DFT results

compound	case	method	remark	result
beta-gallium oxide	Ca_Ga-In_Ga complex, defect charge -1, Ga site with CN = 6, host d(Ga–O) = 1.94–2.07 Å	r2SCAN	such values missed their lab check, which had only other elements	initial-state Ga 2p BE shift vs. the perfect crystal (avg. of 2 atoms, 2.7 Å from defect center) -0.52 eV; initial-state ΔE_B(Ga 2p), defective minus perfect crystal, for a single atom 4.1 Å from the defect centre (lower signed value of 2 site types there) -0.50 eV; initial-state Ga 2p core-level binding energy shift relative to the pristine crystal for an atom 4.1 Å from the defect center (higher value of 2 inequivalent site types at that distance) -0.32 eV
ZB gallium arsenide	As_Ga-Ga_As complex, net charge 0 e	r2SCAN	such values missed their lab check, which had only other elements; one k-point can split like atoms by about 0.3 eV	Ga 2p XPS binding energy shift from the pristine host (initial-state approximation, one atom 1.2 Å away from the defect center) -1.36 eV; initial-state Ga 2p BE shift vs. the perfect crystal (avg. of 3 atoms, 3.0 Å from defect center) -0.66 eV; initial-state Ga 2p BE shift vs. the perfect crystal (avg. of 5 atoms, 4.2 Å from defect center) 0.13 eV